t-selenium / PBE+D3 (remark: doubtful: it relaxed to a cell whose proportions differ from the given one's by over 8%) / isotropic shear modulus μ (Hill approximation) 15.75 GPa / polycrystalline Young's modulus (Hill) 37.61 GPa / single-crystal elastic constant C11 26.18 GPa / single-crystal elastic constant C12 6.41 GPa / single-crystal elastic constant C13 17.31 GPa [experimental value: shear modulus = 9.2 GPa (trigonal, isotropic value for single-crystal data), Young's modulus = 23.4 GPa (trigonal, isotropic value calculated from elastic data), C11 = 18.6 GPa (trigonal, single crystal, 298 K), C12 = 7.1 GPa (hexagonal, single crystal, 300 K), C13 = 26.2 GPa (hexagonal, single crystal, 300 K)]
trigonal ordered Ge$_{0.25}$Si$_{0.75}$ [P3m1, No. 156] / GFN1-xTB (tight binding) / isotropic shear modulus μ (Hill approximation) 41.35 GPa / polycrystalline Young's modulus (Hill) 106.0 GPa / single-crystal elastic constant C11 143.9 GPa / single-crystal elastic constant C12 54.78 GPa / single-crystal elastic constant C13 42.14 GPa / single-crystal elastic constant C33 162.5 GPa